Simulation summary

ringwoodite (Mg2O4Si), shear strain of +3.6% between the [001] and [110] directions / MACE-MPA-0 (machine-learned potential) / lowest optical phonon at the zone centre (negative if imaginary): 189.0 cm⁻¹